HSE06 hybrid DFT run on Al2SiO5 (Pnnm), Li substituting for Si, 1 in 4 finished: energy of substitution = 10.73 eV
r²SCAN+SOC run on Sn5Ge7 (P3), In substituting for Sn (next to 1 Ge and 3 Sn), 1 in 15 (remark: doubtful: it includes the strain energy of another functional's geometry) finished: energy of substitution = 0.17 eV
HSE06 hybrid DFT run on hexagonal CuLa3SiSe7 (P63), bromine dopant on a selenium site (Br_Se) (site 2 of 3), 1/14 substitution (remark: doubtful: it includes the strain energy of another functional's geometry) finished: energy of substitution = 1.32 eV
r2SCAN meta-GGA run on monoclinic tungstia (P21/c), zirconium dopant on a tungsten site (Zr_W) (site 2 of 2), 1/8 substitution (remark: doubtful) finished: energy of substitution = 1.10 eV
r²SCAN+rVV10 run on monoclinic MoW3S3Se5 (Pm), niobium dopant on a molybdenum site (Nb_Mo), 1/4 substitution finished: energy of substitution = -0.76 eV
DFT (PBEsol) run on ε-FeSi-type nickel monosilicide, niobium dopant on a silicon site (Nb_Si), 1/16 substitution finished: energy of substitution = 0.27 eV
HSE06 hybrid DFT run on monoclinic Hg3Tl2Se4 (C2/c), indium dopant on a thallium site (In_Tl), 1/8 substitution (remark: doubtful: it includes the strain energy of another functional's geometry) finished: energy of substitution = 0.26 eV
r2SCAN meta-GGA run on tetragonal AlPd3 (P4/mbm), zinc dopant on a palladium site (Zn_Pd) (site 1 of 3), 1/24 substitution (remark: doubtful: the cells may differ in a second way, such as a distortion that only some of them made, so their differences needn't come from the stated change) finished: energy of substitution = -0.40 eV
r2SCAN meta-GGA run on cubic trinickel silicide (Ni3Si) (Pm-3m), magnesium dopant on a silicon site (Mg_Si), 1/8 substitution finished: energy of substitution = 1.70 eV
DFT-LDA run on tetragonal SnTl2MgTe4 (I-42m), gallium dopant on a tin site (Ga_Sn), 1/4 substitution (remark: doubtful: it includes the strain energy of another functional's geometry) finished: energy of substitution = -0.10 eV
rMS-RPBEl run on Zr5ZnSn3 (P63/mcm), Ga substituting for Sn, 1 in 12 (remark: doubtful: it includes the strain energy of another functional's geometry) finished: energy of substitution = 0.47 eV
HSE06 hybrid DFT run on tetragonal potassium monoferrite (KFeO2) (I-42d), cobalt dopant on an iron site (Co_Fe), 1/8 substitution finished: energy of substitution = 1.20 eV